DFT results

tetragonal SrHgTl$_{2}$ (space group P4/mmm, No. 123)
functional: DFT-PBEsol
net magnetization: 0.00 μB/atom